We ran hybrid DFT (HSE06) on carbon in an interstitial position in zinc-blende indium monoantimonide (remark: this charge state isn't settled) and found that its distance from the C atom to its nearest neighbour, Sb (charge +1) is 2.10 Å.